First-principles data

Formula & Space group & Theory & Result \\
\hline
ordered Mo$_{0.5}$W$_{0.5}$V$_4$ & P$\bar{1}$ & r2SCAN+SOC & mean density of states in a window of roughly ±0.4 eV centred on E$_F$ 1.308 states/eV per atom \\
MnRe$_2$FeB$_4$ & Pm & AM05 & mean density of states in a window of roughly ±0.4 eV centred on E$_F$ 0.682 states/eV per atom; spin polarization ratio near the Fermi energy -21.15 %; highest spin magnetic moment among all atomic sites 1.835 Bohr magnetons \\